Simulation summary

Co1 Cu5 Ti6 (C2/m) / PBEsol+DMFT / largest lasting moment of a d shell in the paramagnet 0.358 μB / largest instantaneous moment of a d shell 1.695 μB / mass enhancement of the quasiparticles 1.296